- scandium(III) selenide (Sc2Se3) (space group Fddd, #70): r2SCAN volume per atom 24.2 Å³ per atom
- Rb2Pd3Se4 (space group Fddd, #70), (001) face, outermost layer Rb, subsurface 2 Se: r²SCAN+rVV10 outward relaxation of surface Rb atoms relative to the slab center 0.04 Å
- PtSeS (space group P21/m): r²SCAN+rVV10 electron affinity of the monolayer 4.48 eV, layer thickness d (between outermost atomic centres) 2.67 Å, strain ε of the layer when freed from the bulk -0.9 %, bulk layer spacing d 5.27 Å, closest atomic contact between neighboring layers 3.41 Å
- aluminum arsenide (AlAs), diffusion of interstitial O, 2- charge state: RPA+ on HSE06's orbitals 3D migration barrier 2.48 eV
- gallium nitride (GaN), V_Ga-In_Ga associate: r2SCAN (remark: In_Ga–v_Ga(+1) can rearrange into a lower defect; In_Ga–v_Ga can rearrange into a lower defect) binding energy of the complex (In_Ga⁰ + V_Ga⁺¹ ⇌ (In_Ga-V_Ga)⁺¹, positive = bound) -0.02 eV
- monoclinic hafnium oxide, Sr_Hf-N_O associate: PBE0 (+3/+2) CTL above the VBM 1.43 eV, (-1/-3) CTL above the VBM 3.05 eV
- Fe7Co (space group Immm), (013) surface, ending in half a plane of Fe over Fe, Fe, Fe and Co: r2SCAN E_vac − EF 3.82 eV
- silver indium tungstate (AgInW2O8) (space group P2/c, #13), V_In center: HSE06 (+1/0) CTL above the VBM 0.07 eV, (+1/0) CTL below the CBM 3.45 eV, (0/-2) CTL above the VBM 0.74 eV, (0/-2) CTL below the CBM 2.78 eV, (-2/-3) CTL above the VBM 0.90 eV, (-2/-3) CTL below the CBM 2.62 eV
- Cu2CdGeTeSe3 (space group Cm), Cd vacancy, in the growth that favours it most: r²SCAN+rVV10 with HSE06 band edges ΔEf(q = 0) with the Fermi energy at the VBM 1.48 eV, ΔEf(q = -1) with the Fermi energy at the VBM 1.52 eV, ΔEf(q = -2) with the Fermi energy at the VBM 1.68 eV
- InAl3Sb4 (space group P-43m, #215), V_Al center: r²SCAN+rVV10 with HSE06 band edges (remark: further charges may be stable) (-1/-2) CTL above the VBM 0.69 eV, (-1/-2) CTL below the CBM 0.81 eV, (-2/-3) CTL above the VBM 0.87 eV, (-2/-3) CTL below the CBM 0.64 eV
- indium tellurate (In2TeO6) (space group P321, #150), N_O center, Wyckoff site 6g, x = 0.09, y = 0.21, z = 0.22: r²SCAN with HSE06 band edges emission linewidth at room temperature for hole capture by the -1 charge state 0.63 eV
- anatase TiO2 (space group I41/amd), Al on Ti's site next to Mg on Ti's site: HSE06 (remark: the host may rearrange around Al_Ti–Mg_Ti(0)) (0/-3) CTL above the VBM 1.51 eV, (0/-3) CTL below the CBM 2.14 eV